phonons at Γ and the response to a field (r2SCAN) gives Ba5In4Te4S7 (Imm2, No. 44) a static relative permittivity supplied to AMSET of 12.1 and a polar phonon effective energy ħω_eff of 20 meV.
r²SCAN predicts that ordered Mg0.75Zn0.25S (Pmn2_1, No. 31) (temperature: 300) has a r2SCAN Boltzmann-transport lattice thermal conductivity κl along the best-conducting direction at room temperature of 14.75 W/(m·K), a r2SCAN-BTE orientationally averaged lattice thermal conductivity at room temperature in the isotopically pure limit of 14.71 W/(m·K), a four-phonon contribution to the total scattering rate of heat-carrying phonons at room temperature (r2SCAN) of 9.2 %, a phonon mean free path at 50% cumulative lattice thermal conductivity at room temperature (BTE, r2SCAN) of 96.1 nm, a phononic thermal conductivity κph parallel to the crystallographic a axis at room temperature from the BTE at the r2SCAN level of 14.73 W/(m·K) and a b-axis lattice thermal conductivity at room temperature from the Boltzmann transport equation with r2SCAN of 12.61 W/(m·K).
r2SCAN+rVV10 predicts that the (111) surface of Ag3Pb2Cl7 (Cm) has an E_surf of 0.42 J m-2.
the bands' velocities (r2SCAN, with PBEsol's spin-orbit correction) gives Hf3Sn (I4/mmm, No. 139) a plasma energy ħω_p calculated with r2SCAN, including any SOC shift of 3.77 eV.
r2SCAN+rVV10 predicts that double perovskite Bi2NiMnO6(001) (P2_1/c, No. 14) (remark: may be polar) has an E_surf of 1.39 J m-2.
r²SCAN gives Hf3GeO8 (I-42m) a high-frequency dielectric constant of 4.52, a wavenumber of the lowest optical phonon at the Γ point of 89 cm^-1 and a maximum phonon frequency ω_max at Γ (with NAC) of 795 cm^-1.
r2SCAN+U gives K2Cu3Ge5O14 (P-1, No. 2) a shear modulus of 34 GPa and a Young's modulus of 87 GPa.
r2SCAN+U, quasi-harmonic to first order gives Bi2FeGaO6 (P1) an αV/3 (300 K, r2SCAN+U) of 2.0 ppm/K, a r2SCAN+U mean CLTE, 300 K to 1000 K of 3.1 ppm/K, a Grüneisen γ (r²SCAN+U, 300 K) of 0.19 and an αK_T at room temperature from r²SCAN+U of 0.46 MPa/K.
r²SCAN predicts that HfTaB4 (P6/mmm, No. 191) has a B0 of 286 GPa.
r2SCAN+rVV10 gives the (210) surface of double perovskite Cs2AgAsCl6 (Fm-3m) an E_surf of 0.35 J m-2.
Boltzmann equation in PBEsol predicts that Sc3AlO6 (R-3, No. 148) (temperature: 300) has an average phonon thermal conductivity at room temperature from Boltzmann transport with the PBEsol functional of 16.42 W/(m·K), a PBEsol Boltzmann-transport lattice thermal conductivity κl along the lowest-κ direction at room temperature of 14.86 W/(m·K), a lattice thermal conductivity anisotropy κ_max/κ_min at room temperature (PBEsol, BTE) of 1.16, an average fractional linewidth Γ/ω at room temperature from the phonon BTE with PBEsol force constants of 1.17 % and a relative contribution of phonon coherences to the lattice thermal conductivity at room temperature (BTE, PBEsol) of 4.59 %.
r²SCAN gives Pt3AuBi8(10-11) (R-3, No. 148) a work function of 4.25 eV.
r²SCAN gives Hf2Pd (I4/mmm, No. 139) a ρ of 13.31 g cm⁻³, a formation energy with respect to competing phases of -46 meV per atom, an E_coh per atom of 6.12 eV/atom and a DOS(EF) of 0.57 per eV per atom.
G0W0 with spin-orbit coupling predicts that Sr3Ga3TaSi2O14 (P321) has a calculated E_gap of 6.67 eV.
r2SCAN+rVV10 gives ordered MgSn0.5Si0.5P2 (I-4, No. 82) a phononic thermal conductivity κph parallel to the crystallographic a axis at room temperature from the BTE at the r2SCAN level of 16.61 W/(m·K), a b-axis lattice thermal conductivity at room temperature from the Boltzmann transport equation with r2SCAN of 16.61 W/(m·K), a c-axis lattice thermal conductivity at room temperature from the Boltzmann transport equation with r2SCAN of 16.03 W/(m·K), a phonon mean free path at 50% cumulative lattice thermal conductivity at room temperature (BTE, r2SCAN) of 216.1 nm, a r2SCAN-BTE orientationally averaged lattice thermal conductivity at room temperature in the isotopically pure limit of 17.17 W/(m·K) and a 4-phonon to total scattering rate ratio τ_4ph⁻¹/τ_tot⁻¹ for heat-carrying modes at room temperature (r2SCAN with dispersion correction) of 6.13 %.
r2SCAN, from the optical spectrum predicts that Heusler Rh2MnSn (Fm-3m, No. 225) has a free-carrier plasma frequency ωp of 4.85 eV.